* CsAuTiSe3 (C2/m): r2SCAN+rVV10 shortest Ti–Se distance 2.38 Å, shortest Au–Se distance 2.43 Å, shortest Cs–Se distance 3.72 Å
* europium monosilicide (Cmcm): r²SCAN magnetic moment per atom 3.6 μ_B/atom
* ThS2Br2 (C2/m): r2SCAN+rVV10 average net Bader charge per Th atom 2.36 e, average net Bader charge per S atom -0.54 e, average net Bader charge per Br atom -0.64 e
* Rb2PbSnBi2 (P3m1): r2SCAN+rVV10 electron effective mass m* 0.35 m_e
* Ca5In2Sb (I4/mcm): r²SCAN atomic volume 32 Å³ per atom
* K2PtIn2O6 (C2/m): r²SCAN conduction-band effective mass at 6° from the a axis 0.41 m_e, electron effective mass along b 0.44 m_e, electron effective mass at 6° from c* 0.51 m_e
* BaAg2GeF8 (P2/m): r²SCAN Ag 4d orbital occupancy per atom 9.9, band center ε_4d − E_VBM of occupied Ag states -1.10 eV, Ba 5p orbital occupancy per atom 5.9, band center ε_5p − E_VBM of occupied Ba states -10.99 eV, Ge 4s orbital occupancy per atom 0.5, band center ε_4s − E_VBM of occupied Ge states -9.28 eV
* Hg2Ge2As3P (C2): r2SCAN+rVV10 46 component of the elastic stiffness tensor in Voigt notation -0.2 GPa
* SrCa3Ru2O8 (Iba2): r²SCAN V_zz(Sr) -6.31 ×10²¹ V/m², η of the EFG at Sr 0.90, absolute value of eQV_zz/h at the strontium nucleus 46.5 MHz, highest NQR transition frequency for Sr 7.22 MHz
* TiRhAs (Pnma): r²SCAN average QTAIM atomic volume of Ti 10.3 Å^3, average QTAIM atomic volume of Rh 17.0 Å^3, average QTAIM atomic volume of As 17.5 Å^3
* SrFe3Si2 (P63/mmc): r²SCAN reflectivity (450 nm) 41 %, reflectivity (550 nm) 46 %, reflectivity (633 nm) 55 %, reflectivity (650 nm) 57 %
* YMg2Al (P4/mmm): r²SCAN L* value 79, CIELAB red-green coordinate a* 0.00, color parameter b* 0.00, CIE 1976 a,b chroma 0.00